r²SCAN predicts that a (110)-oriented InHfSc2 surface (space group P4/mmm, #123) (6.9 Å thick) has a density of states within about 0.2 eV of the Fermi energy of 1.142 states/eV per atom.

r2SCAN+SOC gives NbZr2 (space group P4/nmm, #129) a density of states within about 0.2 eV of the Fermi energy of 1.384 states/eV per atom.

vdW-DF3-opt2 predicts that a (001)-oriented BiSc3Te2 surface (space group Immm, #71) (12.4 Å thick) has a density of states within about 0.2 eV of the Fermi energy of 0.835 states/eV per atom.

PBEsol predicts that Pt4Fe (space group I4/m, #87) has a density of states within about 0.2 eV of the Fermi energy of 1.297 states/eV per atom, a spin polarisation of the electronic states near the Fermi level of -12.66 %, a Hill-averaged shear modulus GH of 86.07 GPa, a Hill-averaged Young's modulus of 232.5 GPa, a single-crystal elastic constant C11 of 359.4 GPa and a single-crystal elastic constant C12 of 197.1 GPa.

PBEsol predicts that a (110)-oriented In3Hf2Mg surface (space group P4/mmm, #123) (4.4 Å thick) has a density of states within about 0.2 eV of the Fermi energy of 1.066 states/eV per atom.

r²SCAN predicts that a (100)-oriented Al3GaLa surface (space group I4mm, #107) (4.3 Å thick) (remark: doubtful) has a density of states within about 0.2 eV of the Fermi energy of 0.619 states/eV per atom.

r²SCAN gives a (100)-oriented AlCuNi2 surface (space group I-4m2, #119) (7.1 Å thick) a density of states within about 0.2 eV of the Fermi energy of 0.717 states/eV per atom.

vdW-DF-cx predicts that Co3Ir4Ru (space group P4/mmm, #123) has a density of states within about 0.2 eV of the Fermi energy of 1.257 states/eV per atom, a spin polarisation of the electronic states near the Fermi level of -5.84 % and a highest spin magnetic moment among all atomic sites of 1.142 Bohr magnetons.